## tetragonal Ru2CoPtAl4 (space group P4/mmm)
PET-OMat-S (machine-learned potential) results
elastic constant C44: 104.1 GPa
Poisson's ratio (Hill average): 0.280
longitudinal speed of sound in a polycrystal: 5.968 km/s
transverse speed of sound in a polycrystal: 3.298 km/s
elastic Debye temperature: 461.2 K